First-principles data

Q: What does r2SCAN+rVV10 give for hexagonal CoTaSi [P-62m]?
A: The Vzz(Ta) is 6.84 10²¹ V/m², the field-gradient asymmetry (Vxx − Vyy)/Vzz at the Ta nucleus is 0.47, the frequency of the uppermost line in the ¹⁸¹Ta NQR spectrum is 109.78 MHz and the ¹⁸¹Ta quadrupolar coupling constant CQ is 524.20 MHz.

Task: estimate the r2SCAN+rVV10 result for orthorhombic Pt2PdTa [Pmmn] (element: Ta).
Answer: Vzz(Ta) 11.40 10²¹ V/m², field-gradient asymmetry (Vxx − Vyy)/Vzz at the Ta nucleus 0.18, ¹⁸¹Ta quadrupolar coupling constant CQ 873.63 MHz and frequency of the uppermost line in the ¹⁸¹Ta NQR spectrum 186.62 MHz

Q: What does r2SCAN+rVV10 give for Ta3Co [Pm-3n]?
A: The Vzz(Ta) is 27.43 10²¹ V/m², the field-gradient asymmetry (Vxx − Vyy)/Vzz at the Ta nucleus is 0.00, the frequency of the uppermost line in the ¹⁸¹Ta NQR spectrum is 450.48 MHz and the ¹⁸¹Ta quadrupolar coupling constant CQ is 2102.25 MHz.

Task: estimate the r2SCAN+rVV10 result for orthorhombic Pt2NiTa [Pmmn] (element: Ta).
Answer: Vzz(Ta) 10.54 10²¹ V/m², field-gradient asymmetry (Vxx − Vyy)/Vzz at the Ta nucleus 0.10, ¹⁸¹Ta quadrupolar coupling constant CQ 808.04 MHz and frequency of the uppermost line in the ¹⁸¹Ta NQR spectrum 172.97 MHz

Task: estimate the r2SCAN+rVV10 result for tetragonal PtTa [P4/mmm] (element: Ta).
Answer: Vzz(Ta) -10.14 10²¹ V/m², field-gradient asymmetry (Vxx − Vyy)/Vzz at the Ta nucleus 0.00, ¹⁸¹Ta quadrupolar coupling constant CQ 777.28 MHz and frequency of the uppermost line in the ¹⁸¹Ta NQR spectrum 166.56 MHz

Q: What does PBE give for tetragonal CoTa2Si2 [P4/mbm] (element: Ta)?
A: The Vzz(Ta) is -17.09 10²¹ V/m², the field-gradient asymmetry (Vxx − Vyy)/Vzz at the Ta nucleus is 0.40, the ¹⁸¹Ta quadrupolar coupling constant CQ is 1309.8 MHz and the frequency of the uppermost line in the ¹⁸¹Ta NQR spectrum is 276 MHz.